Within r²SCAN, cleavage through a sheet of Ag on Al sites in the (111) plane of Al [Fm-3m] (3.63 Ag per nm² or 1 per 4 primitive cells of the plane, neutral cell, cut between atomic planes 2.30 Å apart) (remark: this method missed its lab check) is found to have a segregation energy per Ag atom from the bulk to the relaxed fracture surface (negative for an embrittler) of -0.32 eV and a relative change in relaxed work of separation with respect to the pure crystal of -9.7 %.